First-principles data

ZrN (zirconium mononitride) in No. 225, (100) equi-biaxial tensile straining with free Poisson relaxation perpendicular to the plane; DFT-r2SCAN (remark: past the first instability in r2SCAN); lowest phonon frequency (over a small supercell's wavevectors without the translations, negative if imaginary, at 10% biaxial strain) -1.56 THz; lowest phonon frequency (over a small supercell's wavevectors without the translations, negative if imaginary, at 12% biaxial strain) -1.72 THz